crystal; symmetry; functional; lowest optical-branch frequency at the BZ center (negative for an imaginary mode) [cm⁻¹]
ordered InP₀.₅As₀.₅; R3m, No. 160; N12; 40.38